orthorhombic Al1 Cu2 Ni5 (#55) by DFT (r2SCAN) -> nearest neighbours (Ni–Cu) 2.45 Å, nearest neighbours (Ni–Al) 2.47 Å, nearest neighbours (Ni–Ni) 2.47 Å